Calculated properties

PdNiIn<sub>3</sub>(11-20) (P-3m1), 8.9 Å thick layer | rMS-RPBEl | N(E) within ~0.2 eV of E<sub>F</sub>: 0.414 states/eV per atom
Hf<sub>2</sub>Rh<sub>2</sub>In (P4/mbm) | DFT-r2SCAN | average volume per atom: 18.4 Å³ per atom
CsAlTe<sub>2</sub>(0 0 1) (C2/c), 11.9 Å thick layer | BLYP | IP: 4.41 eV
Ti<sub>2</sub>CrSi<sub>2</sub> (P4/mbm) | SevenNet-0 (machine-learned potential) | average volume per atom: 14.2 Å³ per atom
CdSnSb<sub>2</sub>(1 1 0) (I-42d), 18.4 Å thick layer | DFT-PBEsol | γ<sub>surf</sub>: 0.47 J/m2
β-GaN | DFT-r2SCAN | lowest photon energy hν with α ≥ 10 μm⁻¹: 3.841 eV | 589 nm reflectivity: 19.00 % | refractive index at 589 nm: 2.545 | imaginary part of the refractive index at 589 nm: 0.020 | refractive index at 193 nm: 2.871 | imaginary part of the refractive index at 193 nm: 0.913 [measured: refractive index 2.3 (zinc blende, infrared)]
Gd<sub>2</sub>O<sub>3</sub>, (11-20) film, ~7 Å thick, outermost Gd replaced by Sc | HISS | electron affinity χ: 1.69 eV
K<sub>4</sub>LiAg<sub>3</sub>Ti<sub>2</sub>S<sub>8</sub> (P1) | DFT-r2SCAN (remark: doubtful) | directionally averaged hole effective mass (harmonic mean): 1.224 mₑ
Ca<sub>2</sub>Pb<sub>2</sub>Te<sub>3</sub>S (I4/mmm) | MS0 | directionally averaged hole effective mass (harmonic mean): 0.110 mₑ
Ba<sub>2</sub>Ag<sub>2</sub>NiO<sub>2</sub>Se<sub>2</sub> (I4/mmm), substitutional S on the Se site, 1 of 8 replaced | DFT-HSE06 | N(E) within ~0.4 eV of E<sub>F</sub>: 0.001 states/eV per atom | maximum atom-resolved spin moment: 1.736 μ_B
CrPd14Ga (P4/mmm) | r²SCAN+rVV10 | N(E) within ~0.4 eV of E<sub>F</sub>: 1.167 states/eV per atom | spin polarisation of the electronic states near the Fermi level: 21.13 % | maximum atom-resolved spin moment: 3.360 μ_B
N<sub>2</sub>S<sub>3</sub>Cl<sub>2</sub> (P2<sub>1</sub>), sheet, 1 layer thick | rVV10 | calculated lowest direct band-gap energy E<sub>dir</sub>: 1.747 eV
HfRuRhIn (F-43m), substitutional Ga on the In site, 1 of 8 replaced | r²SCAN+SOC | N(E) within ~0.4 eV of E<sub>F</sub>: 0.172 states/eV per atom
ScCuOS (R-3m), (11-20) surface, 7.2 Å film | HISS | calculated lowest direct band-gap energy E<sub>dir</sub>: 2.715 eV
Mn<sub>2</sub>Co<sub>2</sub>SiGe(11-20) (P-6m2), 6.0 Å thick layer | DFT-PBEsol | N(E) within ~0.2 eV of E<sub>F</sub>: 0.938 states/eV per atom | spin polarisation of the electronic states near the Fermi level: -10.02 % | maximum atom-resolved spin moment: 2.735 μ_B
SrCaAg (I4mm), (110) surface, 10.7 Å film | DFT-HSE06 | N(E) within ~0.2 eV of E<sub>F</sub>: 0.691 states/eV per atom
Sc<sub>2</sub>SbTe (P4/mmm), substitutional P on the Te site, 1 of 8 replaced | DFT-HSE06 (remark: doubtful: it includes the strain energy of another functional's geometry) | substitutional energy: -1.13 eV
PdNi<sub>5</sub>Se<sub>8</sub> (I-4m2), neutral Ni monovacancy (4-fold site), supercell of 28 atoms | DFT-HSE06 | N(E) within ~0.4 eV of E<sub>F</sub>: 0.381 states/eV per atom
Ca<sub>3</sub>Pd<sub>2</sub>Ag<sub>7</sub> (R-3m) | DFT-PBEsol | formation energy: -0.29 eV per atom
Ru<sub>6</sub>Al<sub>5</sub>P (Immm), neutral Al-on-Ru antisite defect (next to 6 Al, 2 P and 6 Ru), 24-atom supercell, elemental reference states | optB88-vdW (remark: doubtful: it includes the strain energy of another functional's geometry) | defect formation energy: 0.09 eV
LaCoO<sub>3</sub>(0 0 1) (Pnma), 5.4 Å thick layer | DFT-HSE06 | IP: 6.44 eV
HfZrSn<sub>2</sub>S<sub>8</sub>, (100) film, ~12 Å thick, outermost S replaced by Te | TASK | electron affinity χ: 5.08 eV
YInO3 (Pnma), (100) surface, 11.6 Å film | MACE-MPA-0 (machine-learned potential) | γ<sub>surf</sub>: 1.16 J/m2
NaCaP (F-43m), (110) surface, 14.2 Å film | DFT-r2SCAN | electron affinity χ: 2.23 eV